According to r2SCAN, InPd6Sb (P4/mmm, #123) has an interband contribution to ε2 at 3 eV of 11 and an interband contribution to ε2 at 5 eV of 5.9.

According to r2SCAN, LuAlO3 (lutetium orthoaluminate) (Pnma, #62) has a number of electrons in occupied 2p states per O atom of 5.1 and an oxygen 2p band centre (filled states only, valence band top at zero) of -2.18 eV.

At the HSE06 level, Ba3Cu2Zn2As4 (P-3m1) shows a calculated minimum vertical gap between the valence and conduction bands of 0.42 eV, a calculated band-gap energy (incl. SOC) of 0.36 eV and a calculated direct band gap with SOC of 0.36 eV.

According to HSE06, FeGe2F6 (C2/c, #15) has a calculated Eg of 1.9 eV.

According to r2SCAN, PrDyS3 (Pnma) has an a-axis hole effective mass of 0.81 m_0, a hole effective mass along the b axis of 0.99 m_0 and a hole effective mass along c of 1.2 m_0.

According to HSE06, HgP2 (P21/c, #14) has a calculated Eg of 0.7 eV.

At the r2SCAN level, MgAgF6 (P-1, #2) shows a maximum spin moment within an atomic sphere of 0.41 μ_B.

At the r2SCAN level, ScAg2In (P63/mmc) shows an optical dielectric constant (real part, 633 nm) of 2.3 and an imaginary part of the dielectric function at 633 nm of 18.

According to r2SCAN, Sc2Te2S2O13 (P-1, #2) has a mean Bader charge on scandium atoms of 2.22 e, a mean Bader charge on tellurium atoms of 2.46 e, a mean Bader charge on sulfur atoms of 4.13 e and a mean Bader charge on oxygen atoms of -1.36 e.

According to r2SCAN, ZnLa2As4 (P-4m2, #115) has a V/N of 24 Å³/atom.

According to r2SCAN, TiLa4N5 (I4, #79) has a V/N of 17 Å³/atom.

At the r2SCAN level, Li2CuO2 (dilithium cuprate) (Immm, #71) shows an electron band mass of 5.40 m_0.

At the r2SCAN level, GaCu4Pd7 (P-3m1, #164) shows an interband contribution to ε2 at 3 eV of 9.5 and an interband contribution to ε2 at 5 eV of 5.6.

According to r2SCAN+U, Ni2P5O16 (P2/c, #13) has a magnetisation μ0M of 0.040 T and a degree of spin polarisation at the Fermi energy of 100 %.

According to r2SCAN, Zn2Mg2Y (I4/mmm, #139) has a worst-axis ρ0λ of 12.2 ×10⁻¹⁶ Ω m².

According to r2SCAN, Al8Au4SrSi (I4/mmm, #139) has a free-carrier plasma frequency of 4.30 eV, an RMS Fermi velocity of 8.05 ×10⁵ m/s, a figure of merit ρ0λ of 22.9 ×10⁻¹⁶ Ω m², a minimum plasma frequency of 2.73 eV, a highest plasma frequency ωp in any direction of 4.90 eV and a ρλ along the most favorable axis of 17.7 ×10⁻¹⁶ Ω m².

At the r2SCAN level, BiKCs2F6 (Fm-3m, #225) shows a mean Bader charge on cesium atoms of 0.92 e, a mean Bader charge on potassium atoms of 0.89 e, a mean Bader charge on bismuth atoms of 2.20 e and a mean Bader charge on fluorine atoms of -0.82 e.

At the r2SCAN+U level, K(UO2)2(C2O4)2(OH)·2H2O (P21/m, #11) shows a nearest-neighbour H–O distance of 0.97 Å, a nearest-neighbour C–O distance of 1.25 Å, a nearest-neighbour U–O distance of 1.77 Å and a nearest-neighbour K–O distance of 2.80 Å.

At the r2SCAN level, VAgS2 (P63/mmc, #194) shows a Vzz(S) of 3.32 ×10²¹ V/m², a sulfur electric field gradient (EFG) asymmetry parameter of 0.12, a S quadrupolar coupling magnitude of 5.57 MHz and a highest-frequency S NQR line of 2.79 MHz.

At the r2SCAN level, Sr4V2O9 (P-3c1) shows a Vzz(V) of 0.92 ×10²¹ V/m², a vanadium electric field gradient (EFG) asymmetry parameter of 0.00, a V quadrupolar coupling magnitude of 1.15 MHz and a highest-frequency V NQR line of 0.247 MHz.

At the r2SCAN level, Ta4YC4 (I4/m, #87) shows a mean Bader charge on yttrium atoms of 1.59 e, a mean Bader charge on tantalum atoms of 1.63 e and a mean Bader charge on carbon atoms of -2.03 e.

At the r2SCAN+SOC level, CaMgSiO4 (calcium magnesium orthosilicate) (Pnma, #62) shows a valence-band spin splitting of 0.00 meV, a linear-in-k valence-band spin-splitting parameter of 0.00 eV Å, a CB spin splitting of 0.00 meV and a conduction-band spin-splitting coefficient α of 0.00 eV Å.

At the r2SCAN level, Sn12CaNa10 (I-43m, #217) shows a G of 12.4 GPa, a Young modulus of 31.6 GPa, a negative ratio of transverse to axial strain of 0.28, a ρ_calc of 3.99 g/cm³, a bulk modulus (K) of 23.5 GPa and a universal anisotropy index A^U of 0.64.

According to HSE06, AuCuSe2S2 (P21/m, #11) has a calculated minimum vertical gap between the valence and conduction bands of 1.17 eV, a calculated band-gap energy (incl. SOC) of 0.70 eV and a calculated direct band gap with SOC of 1.19 eV.